Computed values

Mg6SeS5 [C2/m], Li on Mg's site, site 4i at 0.26 0 0.75
functional: DD-RSH-CAM
remark: further charges may be stable
charge-state transition level (+1/-1) referenced to the VBM: 0.49 eV
charge-state transition level (+1/-1) under the CBM: 3.64 eV

Li2MgSi [P-43m], Zn on Li's site, site 1a at 0 0 0
functional: r²SCAN with HSE06 band edges
charge-state transition level (+1/0) referenced to the VBM: 0.48 eV
charge-state transition level (+1/0) under the CBM: 0.02 eV

Mo₂WSe₂S₄ [P3m1, trigonal], V_S center, site 1b at 1/3 2/3 0.42
functional: DD-RSH-CAM
charge-state transition level (0/-1) referenced to the VBM: 0.87 eV
charge-state transition level (0/-1) under the CBM: 0.34 eV

Bi₂Ba₄O [I4mm, tetragonal], La_Ba center, site 4b at 0 0.5 0.16
functional: HSE06
charge-state transition level (+1/0) referenced to the VBM: 1.07 eV
charge-state transition level (+1/0) under the CBM: 0.00 eV

AuCa₂Sb [Fm3̄m, cubic], Se_Sb center
functional: r²SCAN+rVV10 with HSE06 band edges
charge-state transition level (+1/0) referenced to the VBM: 0.31 eV
charge-state transition level (+1/0) under the CBM: 0.05 eV

MgZn3O4 [Pmn21], interstitial O
functional: HSE06
charge-state transition level (+1/0) referenced to the VBM: 0.59 eV
charge-state transition level (+1/0) under the CBM: 2.61 eV
charge-state transition level (0/-2) referenced to the VBM: 3.05 eV
charge-state transition level (0/-2) under the CBM: 0.15 eV

monoclinic Ga₂O₃, Gaᵢ–S_O center
functional: r2SCAN
remark: at or just beyond a band edge in HSE06
charge-state transition level (+1/-1) referenced to the VBM: 3.62 eV

Ba(N3)2 [P21/m], N vacancy, site 2e at 0.78 0.25 0.58
functional: HSE06
remark: From another starting structure this defect rearranged the whole cell, so a lower form exists, its energies are upper limits, and its levels may be wrong
charge-state transition level (+1/0) referenced to the VBM: 3.61 eV
charge-state transition level (+1/0) under the CBM: 1.48 eV
charge-state transition level (0/-1) referenced to the VBM: 5.05 eV
charge-state transition level (0/-1) under the CBM: 0.04 eV